Computed values

Crystal & System & Functional & Remark & Result \\
\hline
amorphous In2O3 & reaction In-O + HBr → In-Br + H-O of one molecule with one In-O bond, at one 2.19 Å bond picked as typical, with the attacked In bonded to 6 O, and the leaving O to 4 In at angles of 97°, 98° and 99° to the bond, in the product & r²SCAN+rVV10 & a learned potential made the glass; other bonds change too; the molecule falls apart with no barrier & QTAIM charge of the attacked In center 1.84 e; partial charge (Bader) on the leaving O -1.28 e; Bader charge q of the Br from the incoming molecule -0.61 e; Bader charge q(H) of the transferred atom 0.64 e \\
InGaZnO4 glass & reaction In-O + H2S → In-SH + H-O of one molecule with one In-O bond, at one 2.12 Å bond picked as typical, with the attacked In bonded to 5 O, and the leaving O to 4 In at angles of 90°, 99° and 117° to the bond, with the molecule beside it, before it reacts & r²SCAN+rVV10 & a learned potential made the glass; other bonds change too & QTAIM charge of the attacked In center 1.90 e; partial charge (Bader) on the leaving O -1.27 e; Bader charge q of the S from the incoming molecule 0.15 e; Bader charge q(H) of the transferred atom -0.09 e \\